{"compound": "hexagonal lanthanum oxide", "space_group": "P3̄m1", "system": "Hf–Sr complex (Hf_La–Sr_La), charge +1, spin 1/2, about C1 symmetry, nucleus: La with 7 O at 2.33 to 2.75 Å, 2.66 Å from the atom with the most spin", "method": "hybrid DFT (HSE06)", "remark": "a lower, rearranged state exists; the isotropic part lacks core polarization", "isotropic ¹³⁹La hyperfine coupling a [MHz]": 7.16, "axial ¹³⁹La hyperfine coupling b (A∥ = a + 2b) [MHz]": 17.5}